Calculated properties

With PBEsol on r²SCAN geometries, we obtain for the coherent twin boundary on (10-11) in Re [P63/mmc] (remark: not checked against measurements) a fault energy per unit area of 405 mJ/m². With r²SCAN, we obtain for the antiphase boundary on (110) in cubic silicon carbide [No. 216] (after sliding sideways from the ideal structure, under 3% tensile strain along the plane's normal, counting the work against that constant stress) (remark: not checked against measurements) a fault energy per unit area of 2121 mJ/m².